DFT results

When TlAu8In7Se16 (space group P-4) is calculated with HSEsol, the calculated band gap with SOC is 2.00 eV, the D_calc is 7.09 g cm⁻³ and the formation energy with respect to competing phases is 12 meV per atom. When the (001) surface plane of GaFe7 (space group I4/mmm, No. 139) is calculated with RPBE, the RPBE ΔE_ads(*O) is -0.65 eV. We ran r2SCAN+D4 on LaSiC6 (space group P-1, No. 2) and found that its D_calc is 4.05 g cm⁻³, its formation energy with respect to competing phases is 9 meV per atom and its electronic DOS g(EF) is 0.19 per eV per atom. We ran r2SCAN on the (320) surface plane of manganese silicon nitride (space group Pna21, No. 33) (remark: may be polar) and found that its E_surf is 2.1 J/m^2. When Ta2NbC2P (space group P63/mmc) is calculated with r2SCAN, the V/N is 13 Å³/atom. We ran r2SCANh on Ti3Si5O16 (space group P1, No. 1) and found that its V/N is 12 Å³/atom. When K9Rb3SiTe3F10 (space group R32, No. 155) is calculated with HSE06, the E_form is -2.4 eV atom⁻¹. We ran r2SCAN on the (10-13) surface of Ba3SrRu2O9 (space group P63/mmc) and found that its E_surf is 1.0 J/m^2. We ran r2SCANh on a neutral Se vacancy in Na2Mo3Se4 (space group P-1) and found that its M_tot(with vacancy) − M_tot(pristine) is 0.00 μ_B. When TlZr2B3 (space group P-3m1, No. 164) is calculated with r2SCAN, the total magnetic moment per atom is 0.1 μB per atom. When Sc3SiB6 (space group P2/m) is calculated with r2SCAN, the compression modulus is 174 GPa. When Cu2Pd2Er5 (space group I4/mmm, No. 139) is calculated with r2SCAN (remark: 4f moments left out; the magnetic order is undecided), the site magnetic moment (max.) is 0.23 μ_B, the volume magnetization μ0M is 0.07 T, the magnitude of the spin polarization at the Fermi level is 11 % and the energy gain of the FM state over the most stable alternative spin configuration is 6 meV per magnetic atom.